r²SCAN run on BaTmPuO6 (space group P-31c) (remark: 4f levels left out) finished: convex hull distance ΔE_hull = 65 meV per atom, mass density = 6.88 g/cc, net moment of the non-4f electrons = 1 μB per formula unit
r²SCAN run on FeSc7Cl12 (space group R-3) finished: convex hull distance ΔE_hull = 0.0 meV per atom, E_coh = 4.45 eV atom⁻¹, mass density = 2.82 g/cc